Task: estimate the B2GP-PLYP-D3(BJ)//ωB97X-D3(BJ) result for the gas-phase dissociative electron attachment e⁻ + Bi(OMe)3 → Bi(OMe)2 + OCH3⁻ (remark: not checked against measurements).
Answer: thermochemical threshold energy at 0 K 1.30 eV

Q: What does r2SCAN+rVV10 give for the reaction BH3(g) → BH2* + H* (dissociative adsorption) at the two atoms of one dimer (bare Ge and bare Ge) on clean Si0.5Ge0.5(001)-2×1, strained to the lattice of Si (−2.0%) (2.36 nm² cell) (remark: one random arrangement of the alloy)?
A: The length of the new B-Ge bond in the product is 1.97 Å and the length of the new H-Ge bond in the product is 1.54 Å.

Q: What does HSE06+D3(BJ)//r2SCAN+rVV10 give for Pd/AlN(10-10) (single adatom, bare surface) (not reacted with the substrate) (remark: the same calculation in r2SCAN+rVV10 missed its lab check)?
A: The binding energy against the free atom (positive if bound) is 2.73 eV.

Task: estimate the r2SCAN+rVV10 result for the reaction [C2H3O2]* + MoO2Cl2 → Cl* + [C2H3O2]MoO2Cl at a full inhibitor layer of acetic acid (bound by AcOH + OH* → C2H3O2* + H2O; 3.4 per nm²) on amorphous SiO2 with 4.1 OH per nm² (1.45 nm² cell) (remark: not checked against measurements; one patch of a glass that a learned potential made; the by-product is still bonded; the slab has a lower form).
Answer: reaction energy (from the separated reactants to an intermediate that still holds the by-product) 0.22 eV